Simulation summary

Task: estimate the PET-OMat-S (machine-learned potential) result for Al6 Co1 Rh2 Ru3 (Cmmm).
Answer: volume per atom 13.3 Å³ per atom

Task: estimate the r²SCAN result for the point defect Lu_Sr in antiperovskite Sr3SnO (Pm-3m) (doped with 16.7% lutetium).
Answer: average distance from the dopant site to its 2 nearest neighbors 2.246 Å and volume change per atom -4.091 %

Task: estimate the rVV10 result for a two-dimensional (2D) nanosheet of Pt1 Se4 (P21/c) (1 layer thick).
Answer: electron work function 5.08 eV

Q: What does r²SCAN give for the Cs2 Pd3 S4 (110) surface (Fmmm) (10.8 Å slab) (remark: doubtful: the cells may differ in a second way, such as a distortion that only some of them made, so their differences needn't come from the stated change)?
A: The slab thickness between the outermost nuclei is 8.927 Å.

Task: estimate the MACE-MPA-0 (machine-learned potential) result for Mg1 Si2 Sr1 Zn2 (P-3m1) (remark: without LO-TO splitting).
Answer: highest-frequency Γ mode without LO–TO splitting 251 cm^-1

Task: estimate the PET-OMat-S (machine-learned potential) result for the Ag4 La5 (010) surface (C2/m) (8.0 Å slab).
Answer: surface energy 0.66 J/m2

Task: estimate the rVV10 result for In2 S1 Se2 (C2/m).
Answer: compression modulus 19 GPa

Task: estimate the r2SCAN+D3(BJ) result for Cu2TeBr6 (R-3) (remark: doubtful).
Answer: hole effective mass mh* harmonically averaged over directions 2.070 m₀

Q: What does r²SCAN give for the point defect In_Si (4-fold site) in Al1 Ca2 Rh4 Si3 (C222) (site fraction 1/9)?
A: The ΔE_sub is 0.64 eV.

Q: What does HSE give for the In1 Ta4 (100) surface (C2/m) (13.5 Å slab)?
A: The calculated bandgap is 0.00 eV.

Task: estimate the r²SCAN result for the β-zirconium monosilicide (100) surface (Cmcm) (11.2 Å slab).
Answer: electron work function 3.96 eV

Task: estimate the r2SCAN+D3(BJ) result for Li1 Pd1 Sc1 Sn1 (F-43m).
Answer: formation energy from the elements -0.89 eV atom⁻¹

Task: estimate the vdW-DF-cx result for the La1 Ni1 Rh1 Si2 (100) surface (P4/nmm) (8.2 Å slab).
Answer: electron work function 4.07 eV

Task: estimate the HSE result for the point defect S_O (site 1 of 2) in Mg1 Mn2 O6 Sn1 (R3) (site fraction 1/24).
Answer: net μ_spin per cell 32 Bohr magnetons and maximum local spin moment 4.346 Bohr magnetons

Q: What does r²SCAN give for the point defect As_Zn (6-fold site) in N1 Zn3 Zr3 (Fd-3m) (site fraction 1/12)?
A: The cell parameter a is 12.11 Å, the average distance from the dopant site to its 6 nearest neighbors is 2.708 Å and the volume change per atom is 0.706 %.

Q: What does r2SCAN+rVV10 give for the point defect Co_Pt (6-fold site) in CaCu5-type SrPt5 (site fraction 1/30)?
A: The near-Fermi-level density of states (DOS, window half-width ≈ 0.4 eV) is 0.685 states/eV per atom, the spin polarisation of the electronic states near the Fermi level is -7.98 % and the maximum local spin moment is 2.116 Bohr magnetons.

Task: estimate the HSE result for a (100) slab of Mo1 Nb2 Ta1 W2 (≈10-Å-thick layer with the outermost Mo substituted by Co, indices in the ordered crystal's lattice basis).
Answer: calculated bandgap 0.00 eV

Q: What does r²SCAN give for the neutral point defect V_Se in I1 Se1 Tl3 (P63/mmc) (30 atoms/cell)?
A: The calculated widest DOS gap near the Fermi level EF is 0.789 eV.

Task: estimate the optPBE-vdW result for the point defect Br_S (site 2 of 2) in C1 S2 Se1 Y4 (P2/m) (site fraction 1/8).
Answer: near-Fermi-level density of states (DOS, window half-width ≈ 0.4 eV) 0.311 states/eV per atom

Task: estimate the SCAN result for the Ga3 N1 P2 (100) surface (I-4m2) (7.3 Å slab) (remark: doubtful: it includes the strain energy of another functional's geometry).
Answer: surface energy 0.88 J/m2

Task: estimate the LDA result for Ag1 Ir1 Te2 (R-3m).
Answer: calculated bandgap 0.19 eV

Q: What does r2SCAN+rVV10+SOC give for the point defect Hg_Al (next to 6 Ni) in Al1 Cu1 Ni1 Zr1 (P-3m1) (site fraction 1/8)?
A: The ΔE_sub is 1.45 eV.

Task: estimate the SCAN+rVV10 result for ordered Sc0.5In0.5N (Pmma).
Answer: average electron effective mass 0.39 m₀

Task: estimate the r²SCAN result for C2 In1 S1 Zr4 (P-6m2).
Answer: cell parameter a 3.396 Å, c 13.59 Å, calculated density 6.554 g/cm3, avg. NN distance rNN 2.468 Å and shortest interatomic distance 2.310 Å

Q: What does r²SCAN give for the point defect Sc_Ba (10-fold site) in Ba2 Cd1 S3 (Pnma) (site fraction 1/16)?
A: The cell parameter a is 8.999 Å, the unit-cell parameter b is 4.413 Å, the c is 17.04 Å, the average distance from the dopant site to its 10 nearest neighbors is 3.475 Å and the volume change per atom is -0.772 %.

Q: What does HSE give for Ag1 Al1 B1 Na1 S4 (C2)?
A: The optical transition energy (median) is 7.475 eV.

Task: estimate the BEEF-vdW result for Nb substituting for Cr in CrPt6In (P4/mmm) (1 in 4) (remark: doubtful: it includes the strain energy of another functional's geometry).
Answer: ΔE_sub -2.20 eV

Q: What does BEEF-vdW give for the Hf1 In4 Pd5 (110) surface (P4/mmm) (7.0 Å slab) (remark: doubtful)?
A: The near-Fermi-level density of states (DOS, window half-width ≈ 0.2 eV) is 0.568 states/eV per atom.

Q: What does HSE give for Mo3Se4 (R-3)?
A: The calculated widest DOS gap near the Fermi level EF is 1.454 eV and the calculated occupied-unoccupied gap is 0.124 eV.
Measurements on Mo3Se4 (R-3) find a band gap of 0 eV (Chevrel phase, a metal, no gap).

Task: estimate the PBE0+SOC result for the neutral point defect P_In in ordered In0.25Ga0.75P (P-4m2) (32 atoms/cell).
Answer: calculated occupied-unoccupied gap 1.240 eV

Q: What does TASK give for Al6 Ba2 Cu1 Pd1 (R-3m)?
A: The near-Fermi-level density of states (DOS, window half-width ≈ 0.4 eV) is 0.234 states/eV per atom.

Task: estimate the r²SCAN result for the Ge2 La1 Pt1 (001) surface (Cmcm) (4.4 Å slab).
Answer: surface energy 1.10 J/m2